Calculated properties

With r2SCAN+U+rVV10 shifted to the HSE06 gap, we obtain for CsBiCrCl6 (C2) a static refractive index n(0) of 1.73, an electronic part of the relative permittivity (ε<sub>el</sub>) of 3.01, a n at 589 nm of 1.77, a static electronic birefringence of 0.042, an optical birefringence at 589 nm of 0.048 and an Abbe's number of 30. With r2SCAN+rVV10 shifted to the HSE06 gap, we obtain for K2GeSe3 (P-1) a static refractive index n(0) of 2.13, an electronic part of the relative permittivity (ε<sub>el</sub>) of 4.54, a n at 589 nm of 2.26, a static electronic birefringence of 0.112, an optical birefringence at 589 nm of 0.123 and an Abbe's number of 9.8. With r2SCAN shifted to the HSE06 gap, we obtain for tetragonal CaCe<sub>2</sub>PN<sub>5</sub> (I4/mcm, no. 140) a static refractive index n(0) of 3.04, an electronic part of the relative permittivity (ε<sub>el</sub>) of 9.22, a n at 589 nm of 3.89, a static electronic birefringence of 0.227, an optical birefringence at 589 nm of 0.564 and a lowest photon energy with direct absorption coefficient α<sub>dir</sub> ≥ 1 μm⁻¹ of 1.86 eV. Calculations on K3Zn2Cl2F5 (I4/mmm) with r2SCAN shifted to the HSE06 gap yield a static refractive index n(0) of 1.57, an electronic part of the relative permittivity (ε<sub>el</sub>) of 2.46, a n at 589 nm of 1.58, a static electronic birefringence of 0.035, an optical birefringence at 589 nm of 0.038 and an Abbe's number of 64. Calculations on rhombohedral potassium lead fluoride K<sub>6</sub>PbF<sub>8</sub> (R-3, no. 148) with r2SCAN shifted to the HSE06 gap yield a static refractive index n(0) of 1.49, an electronic part of the relative permittivity (ε<sub>el</sub>) of 2.23, a n at 589 nm of 1.51, a static electronic birefringence of 0.002, an optical birefringence at 589 nm of 0.002 and an Abbe's number of 51. Calculations on orthorhombic HfTiN<sub>2</sub>Br<sub>2</sub> (Pmm2, no. 25) with r2SCAN+rVV10 shifted to the HSE06 gap yield a static refractive index n(0) of 2.46, an electronic part of the relative permittivity (ε<sub>el</sub>) of 6.06, a n at 589 nm of 2.81, a static electronic birefringence of 0.405, an optical birefringence at 589 nm of 0.949 and a lowest photon energy with direct absorption coefficient α<sub>dir</sub> ≥ 1 μm⁻¹ of 2.06 eV. With r2SCAN+U+rVV10 shifted to the HSE06 gap, we obtain for monoclinic FeP<sub>5</sub>O<sub>15</sub> (P2<sub>1</sub>/m, no. 11) a static refractive index n(0) of 1.65, an electronic part of the relative permittivity (ε<sub>el</sub>) of 2.71, a n at 589 nm of 1.70, a static electronic birefringence of 0.174, an optical birefringence at 589 nm of 0.242 and a lowest photon energy with direct absorption coefficient α<sub>dir</sub> ≥ 1 μm⁻¹ of 2.71 eV. With r2SCAN+U+rVV10 shifted to the HSE06 gap, we obtain for rhombohedral Rb₂KVI₆ (R-3) a static refractive index n(0) of 1.95, an electronic part of the relative permittivity (ε<sub>el</sub>) of 3.80, a n at 589 nm of 2.27, a static electronic birefringence of 0.011, an optical birefringence at 589 nm of 0.339 and a lowest photon energy with direct absorption coefficient α<sub>dir</sub> ≥ 1 μm⁻¹ of 2.04 eV. With r2SCAN+U shifted to the HSE06 gap, we obtain for Rb2TlNi2F7 (I4/mmm) a static refractive index n(0) of 1.63, an electronic part of the relative permittivity (ε<sub>el</sub>) of 2.66, a n at 589 nm of 1.65, a static electronic birefringence of 0.006, an optical birefringence at 589 nm of 0.008 and an Abbe's number of 48. Calculations on monoclinic potassium sodium scandium fluoride KNaScF<sub>5</sub> (C2/c, no. 15) with r2SCAN shifted to the HSE06 gap yield a static refractive index n(0) of 1.39, an electronic part of the relative permittivity (ε<sub>el</sub>) of 1.93, a n at 589 nm of 1.39, a static electronic birefringence of 0.025, an optical birefringence at 589 nm of 0.027 and an Abbe's number of 82. With r2SCAN shifted to the HSE06 gap, we obtain for BaPdRhO6 (P312) a static refractive index n(0) of 3.01, an electronic part of the relative permittivity (ε<sub>el</sub>) of 9.08, a n at 589 nm of 1.28, a static electronic birefringence of 0.511, an optical birefringence at 589 nm of 1.377 and a lowest photon energy with direct absorption coefficient α<sub>dir</sub> ≥ 1 μm⁻¹ of 1.22 eV. Calculations on rhombohedral CrSiSe<sub>3</sub> (R-3, no. 148) with r2SCAN+rVV10 shifted to the HSE06 gap yield a static refractive index n(0) of 2.91, an electronic part of the relative permittivity (ε<sub>el</sub>) of 8.45, a n at 589 nm of 3.36, a static electronic birefringence of 0.361, an optical birefringence at 589 nm of 0.531 and a lowest photon energy with direct absorption coefficient α<sub>dir</sub> ≥ 1 μm⁻¹ of 2.37 eV. With r2SCAN+rVV10 shifted to the HSE06 gap, we obtain for HgNO2 (P21/c) a static refractive index n(0) of 2.08, an electronic part of the relative permittivity (ε<sub>el</sub>) of 4.34, a n at 589 nm of 2.20, a static electronic birefringence of 0.417, an optical birefringence at 589 nm of 0.500 and an Abbe's number of 12. Calculations on trigonal radium cadmium antimonide RaCd<sub>2</sub>Sb<sub>2</sub> (P-3m1, no. 164) with r2SCAN+rVV10 shifted to the HSE06 gap yield a static refractive index n(0) of 3.60, an electronic part of the relative permittivity (ε<sub>el</sub>) of 13.0, a n at 589 nm of 4.56, a static electronic birefringence of 0.274, an optical birefringence at 589 nm of 0.386 and a lowest photon energy with direct absorption coefficient α<sub>dir</sub> ≥ 1 μm⁻¹ of 0.73 eV. Calculations on tetragonal barium lanthanum copper oxide BaLa<sub>4</sub>Cu<sub>5</sub>O<sub>12</sub> (P4/m, no. 83) with r2SCAN shifted to the HSE06 gap yield a static refractive index n(0) of 2.43, an electronic part of the relative permittivity (ε<sub>el</sub>) of 5.91, a n at 589 nm of 2.64, a static electronic birefringence of 0.206, an optical birefringence at 589 nm of 0.303 and an Abbe's number of 7.4. Calculations on NaAlH4 (I41/a) with r2SCAN shifted to the HSE06 gap yield a static refractive index n(0) of 1.71, an electronic part of the relative permittivity (ε<sub>el</sub>) of 2.94, a n at 589 nm of 1.75, a static electronic birefringence of 0.015, an optical birefringence at 589 nm of 0.017 and an Abbe's number of 28.